DFT results

1. ordered In<sub>0.6</sub>Al<sub>0.4</sub>P(010) surface (space group Cm), film thickness 8.1 Å: GGA-PBEsol ionization potential 5.48 eV
2. MgHg2Zn2Se5 (space group I-4m2), (100) surface, 4.2 Å film: GGA-PBEsol ionization potential 5.56 eV
3. Cr<sub>2</sub>Ag<sub>2</sub>SiS<sub>6</sub>(010) surface (space group C2/m), film thickness 5.1 Å: HSE06 hybrid DFT (remark: not the ground state) ionization potential 5.30 eV
4. Co<sub>2</sub>CdF<sub>6</sub>(10-10) surface (space group P-31m), film thickness 9.0 Å: HSEsol ionization potential 7.20 eV